DFT results

Compound, System, Theory, Remark, "log10(r_net / s⁻¹) per site at 150 °C, competing reactions neglected", "log10(r_net / s⁻¹) per site at 250 °C, competing reactions neglected", "log10(r_net / s⁻¹) per site at 350 °C, competing reactions neglected"
amorphous Si3N4 with 4.3 NH2 and 4.3 NH per nm², "reaction N-[C2H6ClSi]* + Hf(NMe2)4 → N-Hf(NMe2)3* + [C2H6ClSi]NMe2 (Hf(NMe2)4 = tetrakis(dimethylamido)hafnium) at a full inhibitor layer of dichlorodimethylsilane (bound by SiMe2Cl2 + H* → SiC2H6Cl* + HCl; 2.6 per nm²), less one molecule per cell,, 1.16 nm² cell, gas at 10 Pa", transition-state theory on optB88-vdW//r2SCAN+rVV10, not checked against measurements; a higher saddle may lie on the way; an unconfirmed saddle; its edge-sharing tetrahedra may be unusually reactive; one patch of a glass that a learned potential made; the slab has a lower form; with estimated vibrations, -29.7, -25.2, -22.2
"methyl-terminated amorphous SiO₂ with residual OH (2.8 Si-CH₃ and 1.4 OH per nm²), a model of SiOCH", "reaction O-H* + RuCpEt(CO)2 → O-Ru(C5H5)(CO)2* + C2H6 (RuCpEt(CO)2 = dicarbonyl(cyclopentadienyl)(ethyl)ruthenium) at a full inhibitor layer of bis(dimethylamino)dimethylsilane (bound by SiMe2(NMe2)2 + H* → SiC4H12N* + C2H7N; 0.7 per nm²), 1.45 nm² supercell, gas pressure 10 Pa", transition-state theory on r2SCAN+rVV10, not checked against measurements; an unconfirmed saddle; one patch of a glass that a learned potential made; the separated products may be too high; the slab may have a lower form; with estimated vibrations, -20.9, -17.2, -14.6